Simulation summary

Task: estimate the HSE06-D3(BJ)//r2SCAN+rVV10 result for the etch step (*Si)(*SiF)SiF2 + H(g) → (*SiF)SiHF2 + *Si• (H• breaking the Si-Si back bond; once the site has reacted with 1 F2) on F-Si(110) surface with each top Si atom singly terminated (lateral cell size: 1.25 nm²) (remark: its k-points omit Γ, so the gap may be too wide).
Answer: computed gap of the thin slab with its surface states (before the step) 2.45 eV, highest occupied level of the slab (before the step, relative to vacuum) -7.45 eV, lowest unoccupied level of the slab (before the step, relative to vacuum) -4.99 eV, computed gap of the thin slab with its surface states (after the step, with any gaseous product gone) 1.55 eV, highest occupied level of the slab (after the step, with any gaseous product gone, relative to vacuum) -6.89 eV and lowest unoccupied level of the slab (after the step, with any gaseous product gone, relative to vacuum) -5.34 eV

Task: estimate the LAK on r2SCAN geometries result for a Zn atom (bonded to 5 O at 2.00 to 2.32 Å) in non-crystalline In-Zn oxide of metal composition In:Zn = 1:1 (pristine, quenched model 6) (remark: such values missed their lab check; a learned potential made the glass).
Answer: quadrupole coupling C_Q of ⁶⁷Zn -18.0 MHz

Q: What does HSE06 on r2SCAN+rVV10 geometries give for wurtzite AlN with Li on 12.5% of the cation sites and Hf on 25% of the cation sites (stress-free, one quasi-random Al30Hf12Li6N48 cell) (remark: this method missed its lab check)?
A: The computed band gap (counting any defect levels) is 2.8 eV.

Task: estimate the r2SCAN ΔSCF on r2SCAN+rVV10 geometries result for a C atom (in C4H10Al; bonded to 3 H and C; C-C 1.55 Å) of reacted AlEt3 (split into C4H10Al (on Al and N) and C2H5 (on Al)) on bare AlN(10-10) (coverage 1.08 per nm²) (remark: not checked against measurements; other products may be lower).
Answer: core-level C 1s binding-energy shift (relative to C bonded to 3 H and C in gaseous AlEt3) -0.38 eV, initial-state part of the C 1s shift (relative to C bonded to 3 H and C in gaseous AlEt3) 0.95 eV and final-state (screening) part of the C 1s shift (relative to C bonded to 3 H and C in gaseous AlEt3) -1.33 eV

Task: estimate the PBEsol on HSE06 geometries result for the Ge_La-Ge_La associate in hexagonal lanthanum oxide (P-3m1) (charge -1, spin 1/2, about C1 symmetry, nucleus: O with 1 Ge at 1.78 Å and 2 La at 2.42 to 2.59 Å, 1.78 Å from the atom with the most spin) (remark: this charge is never the stable one).
Answer: isotropic ¹⁷O hyperfine coupling a -39.4 MHz, axial ¹⁷O hyperfine coupling b (A∥ = a + 2b) -17.3 MHz, quadrupole coupling eQVzz/h of ¹⁷O -4.93 MHz and net spin on the atom (in its Voronoi cell) 0.108 electrons

Q: What does PBEsol ΔSCF on r2SCAN+rVV10 geometries give for a C atom (bonded to 3 H and Al; one of 2 alike) of intact adsorbed AlMe3 on HfO2(-111) (monoclinic, fluorinated, F coverage 18.3 nm⁻²) (adsorbed at an areal density of 0.76/nm²) (remark: not checked against measurements; the surface is metastable, as it has a lower form; partly dissociated, with a bond stretched by over 18%; at best metastable, as a reacted form is lower; a bond of the surface opens)?
A: The core-level C 1s binding-energy shift (relative to C bonded to 3 H and Al in gaseous AlMe3) is 0.17 eV.

Task: estimate the DFT (r2SCAN) result for indium arsenide (F-43m) ([11-2] shear on (111) at fixed hydrostatic p = 4 GPa, other σij relaxed, σ and ε taken with respect to the unsheared state at p).
Answer: strain normal to the plane (at 21% shear strain) -0.5 %, strain normal to the plane (at 24.5% shear strain) -0.7 %, strain normal to the plane (at 28% shear strain) -1.1 %, strain normal to the plane (at 31.5% shear strain) -1.5 %, strain normal to the plane (at 35% shear strain) -1.9 % and strain normal to the plane (at 38.5% shear strain) -2.4 %

Q: What does r2SCAN+rVV10 give for an N atom (bonded to 2 C and Si, and to Pt of the surface) of intact adsorbed SiMe3(NMe2) on pristine Pt(111) (adsorbed at an areal density of 0.94/nm²)?
A: The bond length N-C is 1.49 Å, the bond length N-Si is 1.85 Å, the bond length N-Pt (to the surface) is 2.24 Å and the height above the adsorbate-free surface's top heavy atom is 2.5 Å.

Task: estimate the DD-r2SCAN result for Al on Si's site next to O on N's site in β-Si3N4 (P63/m) (on the N site with 3 Si neighbours at a mean 1.73 Å, net spin 0 μB at charge 0 and 1 μB at charge -1) (remark: one charge is never the lowest (negative U); one vibration describes it poorly; such barriers missed their lab check, and real ones can be far lower).
Answer: classical capture barrier from the configuration-coordinate curves (hole capture at charge -1) 1.99 eV

Task: estimate the rev-vdW-DF2 result for the reaction Ru(EtCp)(dmpd)* → Ru(EtCp)* + dmpd* on Ru(0001) precovered with 7.5 CO per nm² (1.59 nm² cell, dmpd: 2,4-dimethylpentadienyl) (remark: the barrier may be too high, as the path starts above the reactants' lowest state; DFT didn't follow the whole path).
Answer: Ru-C distance in the transition state (breaking bond) 2.42 Å, magnitude of the transition state's imaginary frequency (rigid slab) 327 cm-1, net Bader charge on the adsorbate in the transition state 0.30 e and zero-point correction to the forward barrier -0.12 eV

Q: What does optB88-vdW//rev-vdW-DF2 give for CH3CH(CH3)OH* → CH3C(CH3)OH* + H* on Ir(111) at a MeCp precoverage of 1.9 nm⁻² (periodic surface cell of 1.61 square nanometres) (remark: the same calculation in rev-vdW-DF2 missed its lab check on clean surfaces' barriers; any barrier to entering the layer is left out)?
A: The energy of the transition state relative to the gas-phase reactant is 0.03 eV.

Task: estimate the rev-vdW-DF2//r2SCAN+rVV10 result for the reaction O-Sb(NMe2)2* + H2O → O-Sb(NMe2)(OH)* + HNMe2 (co-reactant's ligand exchange; following O-H* + Sb(NMe2)3 → O-Sb(NMe2)2* + HNMe2; the grafted Sb is bonded to one O of the surface) on OH-terminated α-cristobalite SiO2(101), 4.9 single SiOH/nm² (1.63 nm² simulation cell) (remark: r2SCAN+rVV10 missed its lab check on barriers; a higher saddle may lie on the way; other bonds change too; the saddle covers only a later part of the step; the saddle covers only part of the step).
Answer: reverse barrier (from the adsorbed products) 0.38 eV

Task: estimate the r2SCAN+rVV10 result for RuO4 on clean β-Ga2O3(010) (not dissociated, surface concentration 0.73E14 cm-2) (remark: not checked against measurements; the gap nearly closes, so it's sensitive to the cell and method; the surface is metastable, as it has a lower form).
Answer: adsorption energy (negative if bound) -1.91 eV

Task: estimate the rev-vdW-DF2 result for the reaction Ru(CO)4* → Ru(CO)3* + CO* on Al-terminated RuAl(100) precovered with 5.6 CH3 per nm² (1.07 nm² cell) (remark: this method missed its lab check on clean surfaces' barriers; the layer rearranges into a higher form than its reference, and a lower one may exist).
Answer: activation barrier from the adsorbed reactant 0.11 eV, energy of the transition state relative to the gas-phase reactant -1.67 eV and energy of the transition state less that on the clean surface, both relative to the gas 1.38 eV

Task: estimate the hybrid DFT (HSE06) result for interstitial hydrogen near the interface of an Al2O3 layer on As-terminated GaAs(001) (3.5 Å into the amorphous Al2O3 from interface 2, the lower As-terminated (001) face of GaAs against Al2O3, bonded to 1 O at charge +1, bonded to 1 Al at charge -1) (remark: one site in one model; shallow levels aren't counted; its depth differs with its charge).
Answer: stable charge with the Fermi level at the VBM of GaAs 1 e and stable charge with the Fermi level at the CBM of GaAs -1 e

Task: estimate the PBE0-D3(BJ)//ωB97X-D3(BJ) result for NbF5(py) → NbF4(py) + F in the gas phase (py: pyridine) (remark: not checked against measurements).
Answer: bond dissociation energy at 0 K 5.24 eV

Task: estimate the DFT (r2SCAN) result for the Cl_O-O_i associate in monoclinic zirconia (charge +1, at a 3-fold site of O, C1 symmetry, atom: the defect's O, with 1 O and 2 Zr as neighbours).
Answer: on-site force constant (stiffest axis, with all other atoms held) 25.5 eV/Å², on-site force constant (middle axis, with all other atoms held) 11.0 eV/Å² and on-site force constant (softest axis, with all other atoms held) 3.05 eV/Å²

Q: What does r2SCAN on HSE06 geometries give for the Ga_Si-O_C associate in 4H-silicon carbide (4H polytype, charge 0, spin 1/2, on the hexagonal site of Si and the quasi-cubic site of C, about C1 symmetry, nucleus: Si with 4 C at 1.84 to 1.89 Å, 3.15 Å from the atom with the most spin) (remark: the isotropic part lacks core polarization)?
A: The isotropic ²⁹Si hyperfine coupling a is -78.8 MHz and the axial ²⁹Si hyperfine coupling b (A∥ = a + 2b) is -1.58 MHz.

Q: What does LC-ωPBE-D3(BJ)/SMD//B3LYP-D4 give for the breaking of the silicon-silicon bond in SiF3-Si(OH)3 (a molecular model of silicon) by HF under aqueous conditions (plus 3 explicit H2O, etchant conc. 1 M, proceeding associatively) (remark: this method missed its lab check)?
A: The Gibbs energy barrier at 25 °C (largest rise from the reactants or any minimum reached first, even off the path) is 109.8 kJ/mol and the log10 of the Eyring rate per bond in s⁻¹ (25 °C, 1 mol/L of etchant) is -6.4.

Task: estimate the binary-encounter-Bethe (BEB) theory on Hartree-Fock orbitals with an ωB97M-V threshold result for gaseous ZnMe(NHMe) (name: methyl(methylamido)zinc) (remark: this method missed its lab check).
Answer: peak total electron-impact ionization cross section 11.3 Å²

Q: What does optB88-vdW//rev-vdW-DF2 give for the reaction MoCp2Cl2(g) + 10/9 O3(g) → Mo(s) + 4/3 CpH(g) + 10/3 CO(g) + 2 HCl(g) (remark: this method missed its lab check, putting depositions too far uphill)?
A: The electronic reaction energy is -3.34 eV, the reaction free energy with each gas at 1 bar (200 °C) is -7.25 eV, the reaction free energy with each gas at 1 bar (300 °C) is -7.97 eV and the reaction free energy with each gas at 1 bar (400 °C) is -8.69 eV.

Task: estimate the hybrid DFT (HSE06) result for the C_Al-Ca_Al associate in α-alumina (R-3c) (energetically preferred configuration in each charge state) (remark: not checked against measurements).
Answer: transition level above valence band (0/-1) 5.26 eV, pressure coefficient of the transition level's height above the valence band (0/-1) 8 meV/GPa and pressure coefficient of the transition level's depth below the conduction band (0/-1) 43 meV/GPa

Q: What does PBEsol on rescaled r2SCAN geometries give for an excess fluorine atom in a-Ir45Ta55 (mean of the supercells, without zero-point correction) (remark: not checked against measurements; the search's rougher settings may have chosen the wrong site or path; an unconverged hop may be higher; for H in metallic glasses such barriers are mostly above the measured ones; a learned potential made the glass)?
A: The activation energy of permeation (per atom, from F2 gas) is -0.31 eV.

Task: estimate the HISS result for a Ga vacancy near the interface of Al2O3 on As-terminated In0.5Ga0.5As(001) (5.4 Å into the In0.5Ga0.5As from interface 1, the upper As-terminated (001) face of In0.5Ga0.5As against Al2O3) (remark: one site in one model; a metastable level in HSE06; the defect moves or rebonds away from this site; the same calculation in HSE06 missed its lab check).
Answer: transition level above valence band of In0.5Ga0.5As (+3/+2) 0.30 eV and transition level above valence band of In0.5Ga0.5As (0/-1) 0.54 eV

Q: What does hybrid DFT (HSE06) give for the Li_Ga-Sc_Ga associate in gallium nitride (charge 0, spin 1, about Cs symmetry, nucleus: Li with 4 N at 1.93 to 2.22 Å, part of the defect, 2.22 Å from the atom with the most spin)?
A: The net p spin on the atom (in its PAW sphere) is 0.007 electrons.

Q: What does PBEsol on HSE06 geometries give for the point defect Hf_Y in cubic yttrium oxide (Ia-3) (charge 0, spin 1/2, on the Y site with 6 O at a mean 2.28 Å, about C1 symmetry, nucleus: Y with 6 O at 2.23 to 2.43 Å, with the most spin)?
A: The net spin on the atom (in its Voronoi cell) is 0.148 electrons.

Task: estimate the r2SCAN+rVV10 result for a shorted capacitor of polar (Pca21) Hf0.5Zr0.5O2 (001) between N-ended TiN(111) electrodes (8 cation planes thick, ordered alloy, rock-salt TiN strained to fit the film, abrupt single-domain model, polarization counted from cubic fluorite, with 1/2 O added and 1/2 H added for each outermost cation at its top interface, polarized away from the top interface, planes counted from the interface that the polarization points away from) (remark: not checked against measurements; an electrode reconstructed).
Answer: out-of-plane polar cation-anion offset in cation plane 7 0.38 Å

Q: What does harmonic transition-state theory on r2SCAN+rVV10//rev-vdW-DF2 give for the dissociation of adsorbed Si3H8 into adsorbed SiH3SiH2SiH2 and H on CO-precovered Ni/Si-terminated NiSi(111) (8.6 CO/nm²) (periodic surface cell of 1.16 square nanometres) (remark: the same calculation in rev-vdW-DF2 missed its lab check on clean surfaces' barriers; the surface itself rearranges; the layer rearranges into a higher form than its reference, and a lower one may exist; the saddle is mainly another motion than the bond's breaking)?
A: The log10 of the forward rate constant in s⁻¹ (200 °C) is -0.5, the log10 of the forward rate constant in s⁻¹ (300 °C) is 1.7, the log10 of the forward rate constant in s⁻¹ (400 °C) is 3.2, the log10 of the backward rate constant in s⁻¹ (300 °C, per site at unit coverages) is -0.8 and the log10 of the reaction probability per collision from the gas (300 °C, if the layer doesn't block it) is -11.4.

Task: estimate the r2SCAN+rVV10 result for (001)-oriented polar orthorhombic ZrO2 (space group Pca2_1) between short-circuited (110)-oriented molybdenum electrodes (10 cation planes thick, bcc Mo strained to fit the film, abrupt single-domain model, polarization counted from cubic fluorite, at the interface that the polarization points away from) (remark: not checked against measurements).
Answer: areal density of contacts from the film's O to the electrode's Mo 18.8 per nm², shortest length of contacts from the film's O to the electrode's Mo 2.06 Å, mean length of contacts from the film's O to the electrode's Mo 2.18 Å, areal density of contacts from the film's Zr to the electrode's Mo 26.3 per nm², shortest length of contacts from the film's Zr to the electrode's Mo 2.94 Å and mean length of contacts from the film's Zr to the electrode's Mo 3.42 Å

Task: estimate the r2SCAN+rVV10 result for initially bare Pd(111), after adsorbing 22.9 O per nm² (0.79 nm² cell) (remark: a rebuilt layer, which a real surface needn't reach; its electronic state is in doubt; r2SCAN+rVV10's magnetism here may be an artefact).
Answer: number of broken back bonds in the cell 45

Task: estimate the DFT-PBEsol result for randomly distributed Ti_Al substitutional defects in aluminum (Fm-3m) (5.8 defects per 100 lattice sites).
Answer: root-mean-square displacement of the atoms from their lattice sites 0.05 Å and largest principal strain against the perfect crystal at equal volume (in any cell, uncertain by up to 2 points) 0.6 %

Q: What does DFT (r2SCAN) give for a Ga atom (with a share of the trapped electrons; neighbours O at 1.88, 1.93 and 2.02 Å; nearest metal Zn at 2.65 Å; 1.6 Å from the defect) at an O vacancy (charge 0; the missing O was bonded to 1 In, 1 Ga and 1 Zn; nearest metals Zn at 1.6 Å, Ga at 1.6 Å, In at 2.2 Å, Ga at 3.2 Å and Ga at 3.7 Å) in amorphous indium gallium zinc oxide with an atomic ratio of In:Ga:Zn = 3:2:1 (remark: such values missed their lab check; a learned potential made the glass)?
A: The quadrupole coupling C_Q of ⁷¹Ga is 17.5 MHz and the field-gradient asymmetry η is 0.68.